Calculated properties

Formula; Symmetry; Method; N(EF) [per eV per atom]
La2Rh4Sb3As; P-4m2; DFT (r2SCAN); 0.53
CaPd3S4; Pm-3n; DFT (r2SCAN); 0.038
TiRuP; Pnma; DFT (r2SCAN); 0.72
EuCo2As2; I4/mmm; DFT (r2SCAN); 0.52
MnAg2Au; Pmm2; DFT (r2SCAN); 0.34
Pd3PtAu; P2_1/c; DFT (r2SCAN); 1.15
Ba6Tc2ON6; R-3; DFT (r2SCAN); 0.39
Nb2CuC; P6_3/mmc; DFT (r2SCAN); 0.64
Ta6Cr5Ru; Immm; DFT (r2SCAN); 0.64
Zr7Rh3; P6_3mc; DFT (r2SCAN); 0.95
Y2Cu7Al12; P-3; DFT (r2SCAN); 0.30
Pt6CuGa; P4/mmm; DFT (r2SCAN); 0.98
Sr2CaPt4Zn3; P-4m2; DFT (r2SCAN); 0.40
Ni2AgIn2; P4/mbm; DFT (r2SCAN); 0.44
Sr2Ir2InSi; P4mm; DFT (r2SCAN); 0.46
Ca2Pt4AuGa3; P-4m2; DFT (r2SCAN); 0.36